DFT results

SiMe3(NEt2) adsorbed on α-cristobalite SiO2(101) with 4.9 single silanols per nm² (intact molecule, surface coverage 0.61 nm^-2) was studied in RPBE-D3//r2SCAN+rVV10 (remark: the same calculation in r2SCAN+rVV10 missed its lab check), where its adsorption energy E_ads (negative = exothermic) equals -0.97 eV.